crystal  space group  method  elastic constant C44 [GPa]  elastic constant C55 [GPa]  elastic constant C66 [GPa]
Cu3NbTe2Se2  Cmm2  r2SCAN+rVV10 and r2SCAN  23.3  21.8  29.0
orthorhombic RbBe2B2O4(BO3)  Pmn21  DFT-r2SCAN  10.2  65.4  40.7